DFT results

With DFT-r2SCAN, we obtain for DyPtGe2 (space group Immm) an elastic constant C44 of 73.6 GPa, an elastic constant C55 of 40.0 GPa and an elastic constant C66 of 57.9 GPa.
With DFT-r2SCAN, we obtain for tetragonal ZnCr5S8 (space group No. 119) an elastic constant C11 of 156 GPa, an elastic constant C12 of 70.2 GPa, an elastic constant C13 of 71.4 GPa, an elastic constant C33 of 109 GPa, an elastic constant C44 of 44.7 GPa and an elastic constant C66 of 42.3 GPa.
With DFT-r2SCAN, we obtain for CaLaIr4Ga4 (space group P4/mmm) an elastic constant C11 of 206 GPa, an elastic constant C12 of 82.1 GPa, an elastic constant C13 of 90.4 GPa, an elastic constant C33 of 170 GPa, an elastic constant C44 of 47.7 GPa and an elastic constant C66 of 73.6 GPa.
With r2SCAN+rVV10, we obtain for rhombohedral Ca2SnS (space group No. 166) an elastic constant C11 of 78.9 GPa, an elastic constant C12 of 27.7 GPa, an elastic constant C13 of 28.1 GPa, an elastic constant C33 of 116 GPa, an elastic constant C44 of 39.8 GPa and an elastic constant C14 of 14.6 GPa.
Calculations on orthorhombic Sc2NiP (space group No. 38) with DFT-r2SCAN yield an elastic constant C11 of 202 GPa, an elastic constant C12 of 81.5 GPa, an elastic constant C13 of 85.4 GPa, an elastic constant C22 of 187 GPa, an elastic constant C23 of 66.9 GPa and an elastic constant C33 of 205 GPa.
With DFT-r2SCAN, we obtain for orthorhombic Zr3CAs (space group No. 63) an elastic constant C11 of 303 GPa, an elastic constant C12 of 99.5 GPa, an elastic constant C13 of 93.0 GPa, an elastic constant C22 of 217 GPa, an elastic constant C23 of 112 GPa and an elastic constant C33 of 306 GPa.
Calculations on orthorhombic CaCo2Si3 (space group No. 63) with DFT-r2SCAN yield an elastic constant C44 of 83.7 GPa, an elastic constant C55 of 70.9 GPa and an elastic constant C66 of 69.7 GPa.
With r2SCAN+rVV10, we obtain for C25H27N3O4 (space group P1) an elastic constant C11 of 14.5 GPa, an elastic constant C12 of 8.7 GPa, an elastic constant C13 of 8.2 GPa, an elastic constant C22 of 15.4 GPa, an elastic constant C23 of 10.4 GPa and an elastic constant C33 of 17.6 GPa.
Calculations on Nb2PdTe6 (space group C2/m) with r2SCAN+rVV10 yield an elastic constant C46 of -6.5 GPa.
With r2SCAN+rVV10, we obtain for cubic Ba6In2OF (space group No. 225) an elastic constant C11 of 56.7 GPa, an elastic constant C12 of 20.0 GPa and an elastic constant C44 of 16.9 GPa.
With DFT-r2SCAN, we obtain for tetragonal Ir3AuZn4 (space group No. 139) an elastic constant C11 of 335 GPa, an elastic constant C12 of 109 GPa, an elastic constant C13 of 177 GPa, an elastic constant C33 of 259 GPa, an elastic constant C44 of 108 GPa and an elastic constant C66 of 33.2 GPa.
Calculations on orthorhombic Hf3Ru4Al (space group No. 47) with DFT-r2SCAN yield an elastic constant C11 of 392 GPa, an elastic constant C12 of 126 GPa, an elastic constant C13 of 123 GPa, an elastic constant C22 of 338 GPa, an elastic constant C23 of 172 GPa and an elastic constant C33 of 338 GPa.